Al3GaP2Sb2 (space group Pm, #6) by GGA-PBEsol → bulk modulus 67 GPa
MgZrIrNi (space group F-43m, #216) by PET-OMat-S (machine-learned potential) → bulk modulus 148 GPa
Y2AlInBr8 (space group P-1, #2) by DFT-LDA → bulk modulus 17 GPa
ordered In0.8Ga0.2N (space group R-3m, #166) by GGA-PBEsol → bulk modulus 185 GPa
Rb2NaKH4 (space group Cmmm) by PET-OMAD-S (machine-learned potential) → bulk modulus 14 GPa
TiTa2Ru3 (space group P4/mmm, #123) by GGA-PBEsol → bulk modulus 259 GPa
SrLa2Hg3 (space group P4/mmm, #123) by GGA-PBEsol → bulk modulus 47 GPa
CdIn4P4Se (space group R3m, #160) by MACE-MPA-0 (machine-learned potential) → bulk modulus 61 GPa
Hf2SSe2Te (space group P3m1) by rVV10 → bulk modulus 34 GPa
Mg4Cu4As3P (space group I4mm, #107) by GGA-PBEsol → bulk modulus 88 GPa
B4Al2N3P3 (space group C222, #21) by GGA-PBEsol → bulk modulus 181 GPa
TlInCl4Br2 (space group P1, #1) by rVV10 → bulk modulus 15 GPa
FrCoF6 (space group R-3) by GGA-PBEsol → bulk modulus 10 GPa
B2 TiRu (space group Pm-3m, #221) by GGA-PBEsol → bulk modulus 234 GPa
Zr2OS (space group P63/mmc) by MACE-MPA-0 (machine-learned potential) → bulk modulus 181 GPa
In6NP5 (space group P3m1, #156) by PET-MAD-S 1.6 (machine-learned potential) → bulk modulus 71 GPa
Cd6Ga2N (space group Fm-3m, #225) by GGA-PBEsol → bulk modulus 67 GPa
ScZnGaGe (space group Pmmm, #47) by GGA-PBEsol → bulk modulus 88 GPa
ordered BaSi0.5Ge0.5 (space group Amm2, #38) by GGA-PBEsol → bulk modulus 35 GPa
WRu3Co2 (space group P-6m2, #187) by GGA-PBEsol → bulk modulus 295 GPa
KIBr2 (space group R-3m, #166) by PBEsol+D4 → bulk modulus 13 GPa
SrMg2P2O8 (space group P-3, #147) by PET-MAD-S 1.6 (machine-learned potential) → bulk modulus 81 GPa
AgCuCdSiTe4 (space group I-4) by GGA-PBEsol → bulk modulus 52 GPa
TiPdZnIn (space group F-43m, #216) by PET-OMat-S (machine-learned potential) → bulk modulus 114 GPa